Calculated properties

With HSEsol, we obtain for ScHS [P4/nmm] a theoretical bandgap energy of 0.53 eV.
Calculations on SrBrCl [Pnma] with r2SCAN+rVV10 yield a theoretical bandgap energy of 5.55 eV.
Calculations on LiMg₂AlTe₄ [Pc] with HSE06 yield a theoretical bandgap energy of 3.07 eV.
Experiment gives CsF (Fm-3m) a band gap of 10.0 eV. With HSE06, we obtain for rock-salt cesium fluoride a theoretical bandgap energy of 7.26 eV.
With HSE06, we obtain for Pb₂VO₂F₅ [P1̄] a theoretical bandgap energy of 3.88 eV.
In the lab, PbS (phase not stated) shows a band gap of 0.4 eV (298 K, depends on assumed effective masses, p-n junction measurements). Calculations on CsCl-type lead(II) sulfide with r2SCAN+rVV10 yield a theoretical bandgap energy of 0.00 eV.
Calculations on SiS₂OF₆ [P1] with HSE06 yield a theoretical bandgap energy of 4.57 eV.
With HSE06, we obtain for CaBi3O4Cl3 [I4mm] a theoretical bandgap energy of 2.11 eV.
With HSE06, we obtain for Na₂Sr(SO₄)₂ [R3̄m] a theoretical bandgap energy of 7.40 eV.
With HSE06, we obtain for PaO₂F [P3̄m1] a theoretical bandgap energy of 4.97 eV.
Calculations on Rb2TlInS4 [C222] with r2SCAN+rVV10 yield a theoretical bandgap energy of 1.37 eV.
With DD-r2SCANH with spin-orbit coupling, we obtain for Cu2MoSe4 [P-42m] a theoretical bandgap energy of 1.50 eV.
Calculations on Ti₅Sn₂S₁₂ [C2/m] with r2SCAN+rVV10 yield a theoretical bandgap energy of 0.36 eV.
With DD-r2SCANH with spin-orbit coupling, we obtain for CsNi(SeH)Se [P2₁/m] a theoretical bandgap energy of 2.44 eV.
With r2SCAN+rVV10, we obtain for Rb₃GdF₆ [P2₁/c] a theoretical bandgap energy of 6.14 eV.
Calculations on LiAlSiTe4 [I-4] with HSE06 yield a theoretical bandgap energy of 1.97 eV.
Calculations on Tl₂Ag₃InTe₄ [P2₁/m] with HSE06 yield a theoretical bandgap energy of 0.72 eV.
Calculations on MgAg₃Al₂ [P3̄m1] (nonmagnetic calculation) with r2SCAN yield a theoretical bandgap energy of 0.00 eV.
Calculations on SrPt₃Al₄ [P4/mmm] (nonmagnetic calculation) with r2SCAN yield a theoretical bandgap energy of 0.00 eV.
With HSE06, we obtain for CsRb₂LiCl₄ [P4/mmm] a theoretical bandgap energy of 6.24 eV.
With HSE06, we obtain for K2H2F3(HF2) [C2] a theoretical bandgap energy of 8.84 eV.
Calculations on CrOF [Pnma] with r2SCAN+U yield a theoretical bandgap energy of 2.38 eV.
Calculations on CrSCl (chromium sulfide chloride) [Imma] with HSE06 yield a theoretical bandgap energy of 1.05 eV.
Calculations on CsK₂Lu₃O₆ [C2/m] with HSE06 yield a theoretical bandgap energy of 4.64 eV.
Calculations on NaLu₂HF₆ [Cm] with HSE06 yield a theoretical bandgap energy of 7.44 eV.
With r2SCAN, we obtain for CoTh2N3 [Immm] a theoretical bandgap energy of 0.00 eV.
With HSEsol, we obtain for AgZnSi₃P₅ [P1] a theoretical bandgap energy of 1.66 eV.
With HSE06+D3, we obtain for BaPbI2F2 [P4/nmm] a theoretical bandgap energy of 2.90 eV.
With r2SCAN+rVV10, we obtain for LaRh₂Be₂ [I4/mmm] a theoretical bandgap energy of 0.00 eV.
With r2SCANh, we obtain for Ag₂MnTe₂ [Cc] a theoretical bandgap energy of 1.79 eV.
Calculations on BaCaMo₂O₈ [C2/c] with HSE06 yield a theoretical bandgap energy of 6.02 eV.
Measurements on CuAlS2 (chalcopyrite, I-42d) find a band gap of 3.49 eV (300 K, direct, electroreflectance). With HSE06, we obtain for CuAlS₂ (copper aluminum disulfide) [P3m1] a theoretical bandgap energy of 2.27 eV.